Calculated properties

Ti6GaPb (space group P-6m2), +2% uniaxial strain along [11-20]
functional: r2SCAN
cell volume per atom: 17.4 Å3/atom

MoTa<sub>2</sub>Si<sub>6</sub> (space group #21)
functional: r2SCAN
cell volume per atom: 14.1 Å3/atom